compound & space group & method & result \\
\hline
ZnZr$_2$N & Cmcm, No. 63 & PET-OMat-S (machine-learned potential) & G$_{VRH}$ 76.67 GPa; Young's modulus (Voigt–Reuss–Hill average) 191.8 GPa; Poisson's ratio (Voigt–Reuss–Hill average) 0.251; longitudinal wave speed c$_L$ in a polycrystal 5.778 km s⁻¹; aggregate shear-wave velocity V$_S$ 3.333 km s⁻¹; θ$_D$ from the mean sound velocity 439.5 K \\
AlInN2 & Pmc21 & PET-OMAD-S (machine-learned potential) & G$_{VRH}$ 75.40 GPa; Young's modulus (Voigt–Reuss–Hill average) 195.6 GPa; Poisson's ratio (Voigt–Reuss–Hill average) 0.297; empirical Vickers hardness estimate 11.39 GPa; longitudinal wave speed c$_L$ in a polycrystal 6.879 km s⁻¹; aggregate shear-wave velocity V$_S$ 3.697 km s⁻¹ \\
Y$_2$CaSbN & P4/mmm, No. 123 & PET-MAD-S 1.6 (machine-learned potential) & G$_{VRH}$ 40.01 GPa; Young's modulus (Voigt–Reuss–Hill average) 101.4 GPa; elastic stiffness coefficient c$_{11}$ 152.1 GPa; elastic stiffness coefficient c$_{12}$ 55.57 GPa; elastic stiffness coefficient c$_{13}$ 38.17 GPa; elastic stiffness coefficient c$_{33}$ 102.8 GPa \\
trigonal SSeTe2Zn4 & P3m1 & Stillinger-Weber (force field) & G$_{VRH}$ 34.09 GPa; Young's modulus (Voigt–Reuss–Hill average) 90.30 GPa; elastic stiffness coefficient c$_{11}$ 153.0 GPa; elastic stiffness coefficient c$_{12}$ 75.23 GPa; elastic stiffness coefficient c$_{13}$ 53.04 GPa; elastic stiffness coefficient c$_{33}$ 116.9 GPa \\
CuPdBa$_2$ & R3m, No. 160 & MACE-MPA-0 (machine-learned potential) & G$_{VRH}$ 6.19 GPa; Young's modulus (Voigt–Reuss–Hill average) 15.91 GPa; elastic stiffness coefficient c$_{11}$ 35.10 GPa; elastic stiffness coefficient c$_{12}$ 16.36 GPa; elastic stiffness coefficient c$_{13}$ 2.23 GPa; elastic stiffness coefficient c$_{33}$ 15.24 GPa \\
SrLa2TiO6 & R-3 & SevenNet-0 (machine-learned potential) & G$_{VRH}$ 43.16 GPa; Young's modulus (Voigt–Reuss–Hill average) 111.4 GPa; elastic stiffness coefficient c$_{11}$ 187.9 GPa; elastic stiffness coefficient c$_{12}$ 79.24 GPa; elastic stiffness coefficient c$_{13}$ 31.35 GPa; elastic stiffness coefficient c$_{33}$ 154.3 GPa \\
PbCdP$_2$ & I$\bar{4}$2d, No. 122 & r2SCAN meta-GGA & G$_{VRH}$ 26.36 GPa; Young's modulus (Voigt–Reuss–Hill average) 68.38 GPa; elastic stiffness coefficient c$_{11}$ 77.74 GPa; elastic stiffness coefficient c$_{12}$ 45.47 GPa; elastic stiffness coefficient c$_{13}$ 45.10 GPa; elastic stiffness coefficient c$_{33}$ 78.24 GPa \\
CsRbTeF4Br2 & I-4m2 & HSE06 hybrid DFT & G$_{VRH}$ 3.71 GPa; Young's modulus (Voigt–Reuss–Hill average) 10.10 GPa; ω$_{max}$(Γ) of the simulation cell 485.1 cm⁻¹; E$_{mix}$ (ref. Rb$_2$TeF$_4$Br$_2$ and Cs$_2$TeF$_4$Br$_2$, both I4/mmm) 2.569 meV/atom; Poisson's ratio (Voigt–Reuss–Hill average) 0.360; longitudinal wave speed c$_L$ in a polycrystal 2.205 km s⁻¹ \\
CdRbPBr$_3$Cl$_3$ & P1, No. 1 & PET-OMAD-S (machine-learned potential) & G$_{VRH}$ 3.04 GPa; Young's modulus (Voigt–Reuss–Hill average) 7.66 GPa; Poisson's ratio (Voigt–Reuss–Hill average) 0.258; longitudinal wave speed c$_L$ in a polycrystal 1.703 km s⁻¹; aggregate shear-wave velocity V$_S$ 0.973 km s⁻¹; θ$_D$ from the mean sound velocity 100.3 K \\
Al$_3$GaInP$_5$ & Imm2, No. 44 & GFN1-xTB (tight binding) & G$_{VRH}$ 34.26 GPa; Young's modulus (Voigt–Reuss–Hill average) 88.52 GPa; Poisson's ratio (Voigt–Reuss–Hill average) 0.292; empirical Vickers hardness estimate 5.173 GPa; longitudinal wave speed c$_L$ in a polycrystal 6.130 km s⁻¹; aggregate shear-wave velocity V$_S$ 3.323 km s⁻¹ \\
LuYPAsO$_8$ & I$\bar{4}$m2, No. 119 & PET-OMAD-S (machine-learned potential) & G$_{VRH}$ 58.77 GPa; Young's modulus (Voigt–Reuss–Hill average) 153.7 GPa; elastic stiffness coefficient c$_{11}$ 228.3 GPa; elastic stiffness coefficient c$_{12}$ 54.92 GPa; elastic stiffness coefficient c$_{13}$ 86.83 GPa; elastic stiffness coefficient c$_{33}$ 306.2 GPa \\
SnCdSiO$_5$ & C2/c, No. 15 & MACE-MPA-0 (machine-learned potential) & G$_{VRH}$ 44.99 GPa; Young's modulus (Voigt–Reuss–Hill average) 116.8 GPa; Poisson's ratio (Voigt–Reuss–Hill average) 0.298; longitudinal wave speed c$_L$ in a polycrystal 5.321 km s⁻¹; aggregate shear-wave velocity V$_S$ 2.852 km s⁻¹; θ$_D$ from the mean sound velocity 406.1 K \\